Relaxed structures from a DFT study of interstitial H near the interface of Al2SiO5 on GaN(0001)

They can include metastable forms and reference structures, such as a clean host or a free molecule. Learned potentials proposed many of the starting structures, and made any amorphous part.

A periodic cell (Al30Ga75H5N75O76Si15, charge -1), relaxed in r2SCAN:
276
Lattice="11.4785 0 0 -0.4415 11.47 0 0.5053 -0.5656 23.5528" pbc="T T T"
N 3.585 0.929 0.038
N 4.18 9.298 0.032
N 0.453 1.7 0.099
N 2.692 3.978 0.106
N 8.08 5.568 0.092
N 10.297 7.873 0.065
N 7.261 8.616 0.064
N 9.378 10.899 0.096
N 0.971 10.146 0.291
Ga 8.463 0.743 0.499
Ga 5.373 1.491 0.499
Ga 2.764 10.533 0.549
Ga 7.573 3.747 0.555
Ga 4.506 4.521 0.593
Ga 9.879 6.048 0.623
Ga 6.701 6.841 0.641
Ga 3.643 7.534 0.584
Ga 5.883 9.846 0.611
Ga 2.24 2.192 0.701
Ga 10.685 3.035 0.67
Ga 1.425 5.324 0.657
Ga 0.605 8.383 0.673
Ga 8.964 9.105 0.737
Ga -0.308 11.383 0.736
N 8.466 0.706 2.49
N 5.402 1.458 2.486
N 7.598 3.753 2.526
N 2.296 2.2 2.632
N 10.685 3.007 2.616
N 4.514 4.505 2.568
N 1.433 5.298 2.608
N 9.822 6.056 2.585
N 6.727 6.82 2.601
N 3.624 7.562 2.573
N 0.559 8.305 2.643
N 5.872 9.89 2.569
N 2.795 10.631 2.588
N 0.071 -0.05 2.688
N 8.956 9.113 2.659
Ga 6.718 0.203 3.182
Ga 3.648 0.924 3.202
Ga 8.911 2.479 3.182
Ga 5.835 3.234 3.168
Ga 2.753 3.999 3.205
Ga 11.143 4.788 3.227
Ga 8.049 5.535 3.19
Ga 4.952 6.293 3.189
Ga 7.172 8.601 3.224
Ga 4.087 9.354 3.186
Ga 1.008 10.128 3.172
Ga 9.349 10.916 3.24
Ga 0.525 1.719 3.265
Ga 1.885 7.067 3.26
Ga 10.281 7.828 3.254
N 6.722 0.192 5.15
N 8.924 2.47 5.146
N 5.837 3.236 5.134
N 3.635 0.943 5.173
N 0.54 1.712 5.219
N 2.747 3.995 5.17
N 11.144 4.77 5.179
N 8.05 5.529 5.155
N 4.954 6.292 5.151
N 1.877 7.063 5.21
N 10.264 7.835 5.207
N 7.161 8.596 5.18
N 4.081 9.352 5.163
N 0.99 10.128 5.174
N 9.357 10.896 5.194
Ga 11.58 -0.088 5.816
Ga 8.483 0.697 5.806
Ga 5.392 1.461 5.786
Ga 2.314 2.215 5.818
Ga 10.687 2.986 5.796
Ga 7.598 3.742 5.774
Ga 4.513 4.513 5.779
Ga 1.435 5.276 5.806
Ga 9.818 6.044 5.79
Ga 6.713 6.804 5.779
Ga 3.65 7.572 5.805
Ga 0.561 8.356 5.82
Ga 8.926 9.107 5.81
Ga 5.832 9.872 5.796
Ga 2.751 10.621 5.805
N 5.383 1.465 7.738
N 7.599 3.736 7.733
N 4.503 4.513 7.737
N 9.828 6.038 7.736
N 6.704 6.799 7.735
N 11.565 -0.095 7.798
N 8.495 0.691 7.76
N 2.305 2.207 7.794
N 10.693 2.98 7.751
N 1.435 5.274 7.757
N 3.649 7.562 7.755
N 0.568 8.359 7.786
N 8.928 9.096 7.768
N 5.828 9.872 7.756
N 2.748 10.616 7.787
Ga 8.05 5.536 8.319
Ga 6.715 0.198 8.352
Ga 3.64 0.922 8.406
Ga 0.521 1.696 8.391
Ga 8.933 2.476 8.38
Ga 5.82 3.249 8.369
Ga 2.753 4.006 8.398
Ga 11.151 4.761 8.364
Ga 4.945 6.282 8.41
Ga 1.89 7.06 8.389
Ga 10.275 7.826 8.365
Ga 7.153 8.582 8.372
Ga 4.069 9.329 8.424
Ga 9.35 10.869 8.43
Ga 0.989 10.139 8.464
N 8.069 5.547 10.25
N 6.708 0.224 10.279
N 8.942 2.487 10.344
N 5.809 3.263 10.319
N 11.164 4.753 10.319
N 1.896 7.05 10.326
N 10.304 7.81 10.305
N 7.138 8.566 10.315
N 3.636 0.915 10.38
N 0.498 1.688 10.362
N 2.741 4.004 10.37
N 4.936 6.257 10.374
N 4.068 9.294 10.38
N 9.305 10.852 10.417
N 0.975 10.168 10.488
Ga 5.399 1.463 10.941
Ga 2.284 2.203 10.881
Ga 7.592 3.79 10.857
Ga 9.828 6.039 10.859
Ga 6.713 6.778 10.903
Ga 0.579 8.318 10.937
Ga 5.838 9.881 10.903
Ga 11.484 -0.07 11.05
Ga 8.436 0.71 10.971
Ga 10.694 3.001 10.975
Ga 1.43 5.297 10.96
Ga 8.907 9.012 11.015
Ga 4.498 4.505 11.054
Ga 3.634 7.522 11.119
Ga 2.811 10.591 11.097
H 9.012 8.622 12.488
O 6 10.342 12.616
O 2.228 2.096 12.744
O 7.559 3.826 12.705
O 9.787 5.669 12.709
O 6.834 6.405 12.694
O 0.944 8.153 12.744
O 8.346 1.084 12.842
O 5.45 1.81 12.804
O 11.086 0.366 12.906
O 11.085 3.147 12.882
O 4.16 4.155 12.928
O 1.184 5.43 12.867
O 3.56 7.073 12.9
O 3.317 10.451 12.856
Al 7.106 2.256 13.418
Al 0.61 1.775 13.505
Al 11.133 4.818 13.486
Al 8.184 5.425 13.505
Al 3.859 2.237 13.602
Al 2.15 6.63 13.795
Al 9.505 0.177 13.89
O 8.14 10.086 13.994
Si 6.455 10.076 14.1
Si 0.547 8.798 14.171
Al 6.357 7.04 14.304
O 1.354 10.17 14.412
Si 2.878 10.789 14.351
Si 4.278 4.751 14.464
O 10.49 8.907 14.459
O 3.441 0.889 14.634
O 8.135 7.038 14.63
O 5.943 8.648 14.634
O 8.72 4.463 14.877
O 5.554 5.597 14.861
Al 8.839 8.641 14.856
O 7.099 2.389 15.091
O 4.094 3.234 15.147
O 2.939 5.486 15.106
O 1.131 7.503 15.066
O 6.491 -0.285 15.168
O 0.77 1.736 15.177
O 11.168 5.211 15.265
O 9.718 0.739 15.475
O 3.574 10.268 15.796
Si 9.731 4.72 16.03
Al 0.081 6.706 16.419
O 8.603 9.286 16.407
Al 1.052 0.847 16.567
Si 6.665 2.422 16.588
Al 5.613 -0.399 16.652
O 5.305 1.49 16.848
Al 3.636 2.361 16.752
O 10.08 3.326 16.839
O 0.706 10.595 16.803
Al 9.482 1.357 17.021
O 1.748 3.478 16.968
Al 2.763 5.002 16.977
O 9.664 6.061 16.965
O 6.574 3.878 17.223
O 2.685 0.943 17.279
O 11.057 8.127 17.3
Al 2.636 10.59 17.321
O 1.43 6.133 17.427
O 7.77 1.607 17.542
Al 11.686 3.236 17.703
O 3.876 6.535 17.671
O 6.699 6.75 17.698
O 3.984 3.836 17.768
Si 0.341 9.389 17.834
Si 8.129 9.713 17.836
O 6.516 10.145 17.767
O 11.304 1.386 17.89
O 1.977 8.924 17.854
Al 8.409 6.719 18.224
O 4.17 10.751 18.191
O 9.345 -0.269 18.258
Al 2.411 7.289 18.41
Si 5.31 6.865 18.494
Al 5.539 4.056 18.61
O 8.418 8.435 18.799
O 11.283 4.144 19.118
O 11.205 10.142 19.102
O 4.951 8.279 19.195
Al 5.406 10.023 19.213
Al 10.76 0.128 19.258
O 8.795 5.32 19.298
Al 7.54 1.719 19.41
O 9.16 2.558 19.459
O 5.379 5.571 19.544
O 6.195 2.803 19.647
Si 9.749 4.108 19.67
H 1.923 9.666 19.73
O 7.052 0.08 19.982
O 2.115 7.058 20.056
O 10.693 0.899 20.903
Si 1.606 9.615 21.127
O 5.338 9.98 21.076
O 7.673 1.982 21.349
O 1.396 2.618 21.34
O 10.142 3.837 21.29
O 2.332 4.773 21.305
O 9.42 7.332 21.301
O 8.029 9.849 21.331
O 1.806 -0.276 21.379
O 4.604 2.668 21.421
O 6.37 7.492 21.36
O 0.243 8.72 21.437
Al 9.447 2.155 21.542
Si 6.244 2.942 21.53
O 6.716 4.482 21.5
Al 5.677 5.871 21.517
O 0.335 6.088 21.477
Si 2.423 6.41 21.521
O 4.072 6.678 21.516
Si 6.737 10.785 21.482
Al 0.471 4.282 21.616
Al 7.949 8.137 21.718
Al 4.637 8.422 21.671
O 2.955 8.975 21.699
Al 0.832 1.028 21.803
Al 3.041 3.247 21.812
Si 10.91 7.386 21.863
H 4.008 0.366 22.573
H 8.547 5.02 22.624
H 9.925 10.246 22.632
N 7.176 -0.338 23.253
N 9.47 1.956 23.437
N 6.316 2.695 23.425
N 2.332 6.53 23.404
N 11.691 4.207 23.539
N 5.485 5.719 23.548

A periodic cell (Al30Ga75H5N75O76Si15, charge -1), relaxed in r2SCAN:
276
Lattice="11.4785 0 0 -0.4415 11.47 0 0.5053 -0.5656 23.5528" pbc="T T T"
N 3.619 0.938 0.028
N 10.324 7.838 0.041
N 1.031 10.14 0.029
N 0.514 1.659 0.055
N 2.739 3.967 0.094
N 8.117 5.544 0.086
N 9.409 10.867 0.084
N 7.206 8.593 0.263
Ga 8.472 0.684 0.529
Ga 5.417 1.515 0.491
Ga 7.61 3.74 0.571
Ga 4.555 4.533 0.565
Ga 1.454 5.301 0.621
Ga 9.909 6.015 0.598
Ga 6.743 6.841 0.647
Ga 3.703 7.555 0.553
Ga 0.608 8.338 0.634
Ga 5.89 9.837 0.562
Ga 2.849 10.564 0.593
Ga 2.277 2.198 0.691
Ga 10.737 2.996 0.665
Ga 8.926 9.059 0.653
Ga -0.312 11.371 0.705
N 8.487 0.681 2.507
N 5.414 1.464 2.482
N 7.623 3.736 2.535
N 4.532 4.503 2.548
N 3.643 7.567 2.543
N 2.314 2.197 2.619
N 10.72 2.98 2.608
N 1.451 5.3 2.578
N 9.853 6.036 2.569
N 6.741 6.775 2.627
N 0.591 8.332 2.576
N 8.995 9.102 2.631
N 5.838 9.912 2.567
N 2.772 10.626 2.558
N -0.322 11.384 2.63
Ga 7.18 8.6 3.127
Ga 6.724 0.196 3.184
Ga 3.667 0.93 3.195
Ga 8.934 2.461 3.177
Ga 5.852 3.238 3.169
Ga 2.775 4.003 3.189
Ga 11.166 4.773 3.216
Ga 8.075 5.523 3.195
Ga 4.969 6.287 3.183
Ga 1.907 7.069 3.229
Ga 10.295 7.821 3.218
Ga 4.098 9.352 3.189
Ga 1.02 10.115 3.227
Ga 9.373 10.884 3.219
Ga 0.553 1.697 3.253
N 8.938 2.466 5.14
N 5.844 3.236 5.135
N 4.951 6.292 5.146
N 7.169 8.598 5.133
N 6.729 0.194 5.151
N 3.643 0.935 5.162
N 0.551 1.697 5.203
N 2.756 3.993 5.157
N 11.159 4.761 5.168
N 8.069 5.522 5.158
N 1.879 7.066 5.182
N 10.286 7.826 5.178
N 4.076 9.353 5.159
N 0.998 10.121 5.183
N 9.379 10.897 5.175
Ga 6.723 6.81 5.747
Ga 11.584 -0.09 5.828
Ga 8.494 0.692 5.794
Ga 5.401 1.459 5.787
Ga 2.322 2.213 5.81
Ga 10.699 2.979 5.79
Ga 7.612 3.739 5.771
Ga 4.521 4.516 5.778
Ga 1.444 5.276 5.797
Ga 9.833 6.041 5.783
Ga 3.651 7.57 5.802
Ga 0.563 8.344 5.829
Ga 8.932 9.098 5.771
Ga 5.847 9.864 5.775
Ga 2.762 10.622 5.82
N 5.379 1.463 7.741
N 10.696 2.98 7.748
N 7.602 3.733 7.731
N 4.503 4.517 7.735
N 9.832 6.043 7.733
N 6.704 6.796 7.71
N 8.936 9.099 7.734
N 5.829 9.868 7.743
N 11.571 -0.093 7.797
N 8.493 0.692 7.75
N 2.304 2.209 7.786
N 1.436 5.281 7.751
N 3.642 7.564 7.754
N 0.564 8.362 7.791
N 2.743 10.618 7.79
Ga 8.048 5.538 8.31
Ga 7.166 8.575 8.343
Ga 6.715 0.193 8.351
Ga 3.634 0.924 8.413
Ga 0.522 1.697 8.397
Ga 8.934 2.473 8.382
Ga 5.822 3.251 8.363
Ga 2.752 4.009 8.394
Ga 11.151 4.764 8.364
Ga 4.949 6.288 8.406
Ga 1.884 7.066 8.401
Ga 10.265 7.834 8.373
Ga 4.069 9.331 8.419
Ga 9.348 10.871 8.414
Ga 0.988 10.14 8.482
N 8.06 5.547 10.243
N 6.694 0.219 10.29
N 5.804 3.268 10.31
N 11.158 4.761 10.32
N 1.876 7.07 10.339
N 10.275 7.827 10.319
N 7.156 8.558 10.275
N 3.619 0.915 10.387
N 0.491 1.692 10.367
N 8.935 2.487 10.351
N 2.732 4.009 10.364
N 4.932 6.269 10.378
N 4.057 9.304 10.375
N 9.3 10.875 10.384
N 0.968 10.174 10.507
Ga 5.382 1.472 10.926
Ga 2.272 2.21 10.893
Ga 7.586 3.795 10.858
Ga 9.816 6.047 10.856
Ga 6.716 6.79 10.906
Ga 5.841 9.86 10.864
Ga 8.43 0.706 10.975
Ga 10.688 3.006 10.977
Ga 4.491 4.511 11.044
Ga 1.429 5.31 10.961
Ga 0.548 8.33 10.968
Ga 8.889 9.05 11.027
Ga 11.465 -0.064 11.062
Ga 3.624 7.536 11.121
Ga 2.808 10.591 11.128
H 9.042 8.911 12.542
O 6.202 10.048 12.582
O 7.544 3.828 12.707
O 9.783 5.688 12.708
O 6.876 6.466 12.707
O 5.419 1.811 12.785
O 2.204 2.093 12.755
O 0.794 8.173 12.791
O 11.035 0.361 12.924
O 8.299 1.03 12.858
O 11.089 3.153 12.884
O 4.144 4.175 12.908
O 1.196 5.458 12.86
O 3.516 7.139 12.905
O 3.328 10.417 12.893
Al 7.073 2.243 13.407
Al 0.583 1.761 13.523
Al 11.145 4.835 13.461
Al 8.185 5.431 13.521
Al 3.839 2.229 13.614
Al 2.139 6.656 13.826
Al 9.455 0.158 13.949
Si 6.388 10.034 14.143
Si 0.474 8.819 14.237
Al 6.359 7.061 14.332
O 8.076 10.088 14.313
Si 4.276 4.761 14.443
O 1.284 10.21 14.403
Si 2.838 10.778 14.379
O 3.411 0.88 14.637
O 8.121 7.034 14.709
O 10.44 8.906 14.666
O 8.797 4.442 14.846
O 5.57 5.588 14.822
O 5.899 8.636 14.785
O 6.195 -0.211 14.934
O 7.049 2.449 15.066
O 4.069 3.257 15.132
O 2.966 5.537 15.104
O 1.131 7.54 15.11
Al 8.794 8.62 15.121
O 0.759 1.68 15.197
O 11.257 5.201 15.238
O 9.679 0.782 15.506
O 3.466 10.257 15.853
Si 9.843 4.674 15.973
Al 5.484 -0.267 16.545
Al 1.056 0.713 16.538
Al 0.116 6.721 16.488
Si 6.606 2.505 16.56
O 5.24 1.58 16.817
Al 3.542 2.426 16.77
O 10.179 3.288 16.779
O 8.621 9 16.798
O 1.851 3.502 16.856
O 9.754 5.983 16.946
O 0.751 10.485 16.885
Al 9.472 1.463 17.045
Al 2.828 5.07 16.986
O 6.505 3.968 17.178
O 2.663 0.939 17.292
O 6.453 10.5 17.418
O 7.732 1.729 17.492
O 1.492 6.167 17.46
O 11.157 8.083 17.48
Al 2.648 10.591 17.461
Al 0.335 3.152 17.596
O 3.901 6.562 17.676
O 6.752 6.757 17.72
O 11.399 1.351 17.846
O 3.969 3.866 17.831
Si 7.938 9.974 17.829
Si 0.338 9.393 18.033
O 9.324 -0.148 18.175
Al 8.421 6.318 18.19
O 4.215 10.787 18.214
O 1.979 9.046 18.304
Si 5.344 6.889 18.491
Al 2.452 7.324 18.506
Al 5.541 4.082 18.623
O 11.405 3.987 19.059
O 8.763 4.839 19.125
O 4.906 8.307 19.148
Al 5.597 10.029 19.112
Al 10.705 0.258 19.248
H 8.877 7.452 19.172
O 7.41 9.235 19.18
O 11.096 10.212 19.192
O 9.366 2.246 19.256
Al 7.602 1.742 19.358
O 5.422 5.6 19.547
O 6.292 2.866 19.639
Si 9.876 3.814 19.573
O 7.091 0.164 19.975
O 2.102 6.91 20.107
Al 8.001 8.363 20.692
O 10.752 0.857 20.97
O 5.427 10.026 21.035
O 10.204 3.62 21.204
O 6.482 7.579 21.241
O 1.813 -0.399 21.27
O 7.795 2.074 21.296
O 1.496 2.565 21.302
O 4.686 2.747 21.39
O 2.343 4.765 21.366
O 11.51 5.931 21.362
O 9.375 7.553 21.355
O 0.332 8.587 21.423
O 2.994 9.009 21.373
O 8.163 10.002 21.431
Si 6.336 3.003 21.49
O 6.817 4.538 21.5
Al 5.831 5.955 21.508
Si 2.595 6.378 21.529
O 4.191 6.711 21.497
Al 4.703 8.485 21.543
Si 6.799 10.838 21.47
Al 0.48 4.238 21.576
Al 0.92 0.976 21.747
Al 9.518 2.032 21.67
Al 3.102 3.238 21.797
Si 10.857 7.316 21.822
Si 1.578 9.565 21.803
H 4.073 0.36 22.56
H 8.547 5.004 22.619
H 9.859 10.232 22.616
N 7.19 -0.31 23.258
N 6.369 2.708 23.397
N 2.368 6.536 23.355
N 9.502 1.906 23.517
N 11.725 4.163 23.512
N 5.526 5.731 23.525
N 4.664 8.758 23.498

A periodic cell (Al30Ga75H5N75O76Si15, net moment 1 μB), relaxed in r2SCAN:
276
Lattice="11.4785 0 0 -0.4415 11.47 0 0.5053 -0.5656 23.5528" pbc="T T T"
N 3.617 0.938 0.018
N 0.513 1.659 0.043
N 1.025 10.137 0.018
N 2.734 3.965 0.085
N 8.123 5.54 0.075
N 10.341 7.827 0.05
N 9.409 10.867 0.069
N 7.199 8.589 0.3
Ga 8.477 0.694 0.529
Ga 5.408 1.522 0.494
Ga 3.701 7.557 0.544
Ga 7.612 3.725 0.564
Ga 4.543 4.519 0.562
Ga 1.454 5.297 0.616
Ga 9.919 6.002 0.6
Ga 0.626 8.336 0.636
Ga 8.996 9.071 0.647
Ga 5.835 9.903 0.55
Ga 2.839 10.567 0.578
Ga 2.274 2.197 0.685
Ga 10.738 2.996 0.654
Ga 6.723 6.758 0.653
Ga -0.304 11.377 0.698
N 8.489 0.681 2.499
N 5.415 1.457 2.477
N 7.622 3.738 2.527
N 4.534 4.502 2.542
N 3.643 7.566 2.53
N 5.86 9.893 2.531
N 2.778 10.622 2.544
N 2.314 2.194 2.61
N 10.72 2.979 2.597
N 1.452 5.299 2.57
N 9.852 6.033 2.563
N 6.747 6.794 2.604
N 0.59 8.332 2.573
N 8.971 9.094 2.599
N -0.324 11.377 2.621
Ga 6.729 0.196 3.178
Ga 3.664 0.928 3.194
Ga 0.552 1.695 3.25
Ga 8.937 2.464 3.176
Ga 5.853 3.235 3.169
Ga 2.773 4 3.189
Ga 11.169 4.768 3.215
Ga 8.08 5.518 3.194
Ga 4.962 6.285 3.18
Ga 1.906 7.065 3.228
Ga 10.296 7.814 3.212
Ga 7.18 8.597 3.188
Ga 4.096 9.346 3.179
Ga 1.024 10.114 3.227
Ga 9.373 10.886 3.213
N 6.728 0.186 5.137
N 8.938 2.464 5.133
N 5.845 3.233 5.129
N 8.065 5.523 5.148
N 4.956 6.292 5.135
N 7.17 8.596 5.146
N 4.082 9.352 5.143
N 3.642 0.932 5.154
N 0.551 1.695 5.195
N 2.756 3.992 5.151
N 11.158 4.761 5.163
N 1.881 7.065 5.176
N 10.282 7.829 5.164
N 1 10.12 5.176
N 9.378 10.89 5.162
Ga 11.586 -0.091 5.826
Ga 8.494 0.689 5.791
Ga 5.401 1.457 5.784
Ga 2.322 2.212 5.81
Ga 10.7 2.978 5.791
Ga 7.611 3.736 5.771
Ga 4.52 4.513 5.777
Ga 1.445 5.275 5.798
Ga 9.833 6.041 5.782
Ga 6.721 6.801 5.762
Ga 3.652 7.569 5.8
Ga 0.564 8.343 5.827
Ga 8.939 9.098 5.785
Ga 5.842 9.867 5.787
Ga 2.763 10.62 5.819
N 8.492 0.69 7.742
N 5.381 1.461 7.734
N 10.696 2.979 7.744
N 7.603 3.733 7.725
N 4.504 4.516 7.73
N 1.437 5.28 7.748
N 9.832 6.044 7.727
N 6.705 6.794 7.712
N 3.643 7.563 7.747
N 8.937 9.098 7.735
N 5.829 9.867 7.743
N 11.571 -0.094 7.791
N 2.305 2.208 7.781
N 0.563 8.36 7.785
N 2.745 10.616 7.784
Ga 8.05 5.535 8.315
Ga 7.167 8.574 8.35
Ga 6.715 0.193 8.354
Ga 3.635 0.922 8.412
Ga 0.522 1.696 8.397
Ga 8.934 2.472 8.382
Ga 5.822 3.251 8.362
Ga 2.752 4.008 8.395
Ga 11.152 4.764 8.365
Ga 4.947 6.286 8.41
Ga 1.885 7.065 8.401
Ga 10.267 7.831 8.377
Ga 4.068 9.33 8.423
Ga 9.349 10.872 8.417
Ga 0.988 10.139 8.481
N 8.061 5.546 10.244
N 6.694 0.218 10.289
N 8.935 2.487 10.348
N 5.804 3.268 10.307
N 11.159 4.761 10.319
N 1.877 7.07 10.337
N 10.276 7.826 10.32
N 7.157 8.557 10.277
N 3.62 0.915 10.383
N 0.492 1.692 10.364
N 2.733 4.009 10.364
N 4.933 6.268 10.377
N 4.058 9.303 10.375
N 9.301 10.875 10.382
N 0.968 10.173 10.502
Ga 5.382 1.472 10.927
Ga 2.273 2.209 10.894
Ga 7.586 3.794 10.86
Ga 9.816 6.046 10.861
Ga 6.717 6.788 10.908
Ga 5.841 9.86 10.866
Ga 8.43 0.707 10.973
Ga 10.689 3.006 10.978
Ga 4.492 4.51 11.047
Ga 1.429 5.309 10.963
Ga 0.55 8.33 10.969
Ga 8.89 9.05 11.028
Ga 11.467 -0.064 11.061
Ga 3.625 7.535 11.121
Ga 2.807 10.591 11.127
H 9.047 8.917 12.544
O 6.206 10.043 12.584
O 7.545 3.826 12.707
O 9.782 5.688 12.711
O 6.875 6.464 12.707
O 5.418 1.811 12.784
O 2.206 2.091 12.755
O 0.801 8.176 12.792
O 11.038 0.361 12.921
O 8.299 1.028 12.855
O 11.09 3.155 12.885
O 4.144 4.176 12.911
O 1.195 5.46 12.864
O 3.522 7.136 12.905
O 3.325 10.421 12.893
Al 7.073 2.24 13.407
Al 0.584 1.763 13.524
Al 11.144 4.836 13.466
Al 8.183 5.429 13.524
Al 3.839 2.231 13.616
Al 2.142 6.66 13.824
Al 9.458 0.155 13.941
Si 6.39 10.034 14.145
Si 0.477 8.822 14.238
Al 6.356 7.063 14.329
O 8.08 10.087 14.319
Si 4.278 4.763 14.445
O 1.282 10.216 14.408
Si 2.836 10.782 14.379
O 3.413 0.884 14.643
O 8.118 7.031 14.711
O 10.444 8.895 14.674
O 5.572 5.589 14.828
O 5.902 8.638 14.791
O 6.198 -0.208 14.933
O 8.798 4.439 14.85
O 7.048 2.451 15.066
O 4.07 3.259 15.137
O 2.97 5.541 15.111
O 1.139 7.546 15.112
Al 8.794 8.615 15.12
O 0.762 1.691 15.2
O 11.25 5.213 15.247
O 9.686 0.786 15.494
O 3.466 10.26 15.855
Si 9.835 4.682 15.982
Al 5.481 -0.265 16.538
Al 1.062 0.723 16.538
Al 0.119 6.727 16.476
Si 6.61 2.511 16.559
O 5.247 1.585 16.828
Al 3.546 2.43 16.773
O 10.178 3.299 16.796
O 8.624 8.989 16.805
O 1.853 3.504 16.873
O 0.748 10.493 16.892
Al 9.477 1.469 17.026
Al 2.828 5.072 16.981
O 9.739 5.991 16.956
O 6.52 3.975 17.184
O 2.668 0.942 17.298
O 6.453 10.502 17.416
O 7.742 1.736 17.491
O 1.488 6.163 17.458
O 11.16 8.077 17.487
Al 2.646 10.593 17.461
Al 0.335 3.161 17.611
O 3.899 6.594 17.708
O 11.398 1.359 17.85
O 3.979 3.884 17.828
O 6.749 6.784 17.75
Si 7.942 9.982 17.817
Si 0.334 9.395 18.032
O 9.326 -0.14 18.165
Al 8.418 6.327 18.195
O 4.217 10.774 18.215
O 1.975 9.048 18.311
Si 5.339 6.9 18.52
Al 2.419 7.32 18.508
Al 5.55 4.087 18.622
O 11.403 3.988 19.084
O 8.76 4.857 19.142
Al 5.605 10.048 19.113
Al 10.709 0.258 19.236
H 8.865 7.436 19.239
O 4.938 8.303 19.245
O 7.419 9.247 19.176
O 11.083 10.202 19.193
Al 7.6 1.741 19.349
O 9.355 2.257 19.288
O 6.297 2.869 19.643
Si 9.867 3.825 19.586
O 5.439 5.602 19.565
O 7.1 0.155 19.964
O 2.088 6.911 20.116
Al 8.016 8.358 20.651
O 10.75 0.848 20.964
O 5.418 10.046 21.045
O 10.188 3.626 21.218
O 1.808 -0.403 21.261
O 7.777 2.046 21.309
O 1.492 2.567 21.291
O 11.466 5.929 21.343
O 6.529 7.579 21.322
O 4.684 2.757 21.388
O 2.333 4.77 21.365
O 0.311 8.587 21.42
O 2.98 8.998 21.366
Si 6.335 2.998 21.486
O 6.83 4.531 21.51
Al 5.839 5.945 21.502
Si 2.605 6.379 21.526
O 4.202 6.708 21.491
O 9.333 7.578 21.472
Al 4.694 8.486 21.49
O 8.142 9.976 21.454
Si 6.797 10.842 21.466
Al 9.511 2.027 21.646
Al 0.47 4.24 21.555
Al 0.918 0.976 21.734
Al 3.095 3.24 21.786
Si 10.849 7.314 21.831
Si 1.567 9.562 21.791
H 4.074 0.364 22.549
H 8.556 4.989 22.608
H 9.863 10.242 22.601
N 7.189 -0.312 23.265
N 2.375 6.535 23.349
N 6.366 2.707 23.398
N 9.503 1.903 23.502
N 11.727 4.163 23.5
N 5.52 5.724 23.519
N 4.657 8.757 23.475
